r²SCAN gives SrCaRh₂N₂ (strontium calcium rhodium nitride) (space group P-4m2) a mean Bader charge (Sr) of 1.44 e, a mean Bader charge (Ca) of 1.46 e, a mean Bader charge (Rh) of -0.13 e and a mean Bader charge (N) of -1.32 e. r²SCAN gives Ca₂Pd₅P₂ (calcium palladium phosphide) (space group P4/mmm) a permittivity at 633 nm (ε1) of -6.7 and a permittivity at 633 nm (ε2) of 23. r²SCAN predicts that the Ti-Ta-Co compound TiTaCo₂ (space group Fm-3m) has a states at the Fermi level per eV per atom of its element (Ti 3d) of 1.25, a states at the Fermi level per eV per atom of its element (Ta 5d) of 1.15 and a states at the Fermi level per eV per atom of its element (Co 3d) of 0.36. r²SCAN predicts that Zr₃RuAl₃Si₂ (zirconium ruthenium aluminum silicide) (space group P-62m) has a nearest neighbours (Ru–Al) of 2.56 Å, a nearest neighbours (Al–Si) of 2.57 Å and a nearest neighbours (Zr–Ru) of 2.78 Å.